Crystal; Case; Functional; Remark; Dipole moment change per cell upon adsorption (positive end outward = positive) [e Å]; ΔE_ZPE of adsorption [eV]
amorphous SiO2 with 4.1 OH per nm²; trimethylamine adsorbed, 1.45 nm² cell; r2SCAN+rVV10; "one patch of a glass that a learned potential made; the slab has a lower form"; 0.34; 0.02